First-principles data

| Crystal | System | Functional | Remark | Segregation energy from its most stable site in bulk Ru (negative if bound) (most stable site) [eV] |
|---|---|---|---|---|
| Mn-decorated (20-21)[1-210] symmetric tilt grain boundary in hcp Ru | 1.39 solute atoms per nm² | RPBE | the same calculation in r2SCAN missed its lab check | -0.22 |